DFT results

a learned potential, quasi-harmonic to first order, on a structure that the potential relaxed and DFT didn't run on SmLuCuCoO6 (R3) finished: mean linear thermal expansion at 300 K by a learned potential = 10.2 10⁻⁶/K, mean linear thermal expansion from 300 to 1000 K by a learned potential = 12.4 10⁻⁶/K, mean Grüneisen parameter at 300 K by a learned potential = 1.51, thermal pressure coefficient at 300 K by a learned potential = 4.72 MPa/K, thermal expansion along a at 300 K by a learned potential = 11.7 10⁻⁶/K, thermal expansion along b at 300 K by a learned potential = 11.7 10⁻⁶/K